First-principles data

1. orthorhombic Sr₂AuNi₂ [Immm]: r2SCAN meta-GGA electron-phonon mass enhancement parameter λ 0.249, conduction-electron mean free path at 300 K 10.64 nm
2. Ta5Cu [Cmmm]: r2SCAN meta-GGA electron-phonon mass enhancement parameter λ 1.062, conduction-electron mean free path at 300 K 2.145 nm
3. cubic MgLuScIn [F4̄3m], with the lattice vectors of MgLaScIn: DFT (PBEsol) electron-phonon mass enhancement parameter λ 0.228, conduction-electron mean free path at 300 K 6.453 nm
4. orthorhombic Sc₃ZrN₄ [Cmmm]: DFT (PBEsol) electron-phonon mass enhancement parameter λ 0.275, conduction-electron mean free path at 300 K 16.45 nm
5. TiAgInSn [Pmmm], on the lattice of ZrAgInSn: r2SCAN meta-GGA electron-phonon mass enhancement parameter λ 0.460, conduction-electron mean free path at 300 K 6.094 nm
6. AgAl7 [C2/m]: DFT (PBEsol) electron-phonon mass enhancement parameter λ 0.444, conduction-electron mean free path at 300 K 12.78 nm
7. cubic IrPd₃ [Pm3̄m]: r2SCAN meta-GGA electron-phonon mass enhancement parameter λ 0.339, conduction-electron mean free path at 300 K 8.269 nm
8. trigonal GaAl₂N₂P [P3m1], ε_[112̄0] = -1.5%, uniaxial: r2SCAN meta-GGA (remark: doubtful) electron-phonon mass enhancement parameter λ 0.117, conduction-electron mean free path at 300 K 51.89 nm
9. orthorhombic TaZr₂MoP₄ [Pmm2]: r2SCAN meta-GGA (remark: doubtful) electron-phonon mass enhancement parameter λ 0.441, conduction-electron mean free path at 300 K 2.937 nm
10. NbMo [Cmmm]: DFT (PBEsol) electron-phonon mass enhancement parameter λ 0.310, conduction-electron mean free path at 300 K 14.47 nm
11. monoclinic In₅Sn [C2/m]: DFT (PBEsol) electron-phonon mass enhancement parameter λ 1.211, conduction-electron mean free path at 300 K 5.981 nm
12. orthorhombic Mo₂RhPt [Pmmm]: r2SCAN meta-GGA electron-phonon mass enhancement parameter λ 0.690, conduction-electron mean free path at 300 K 6.551 nm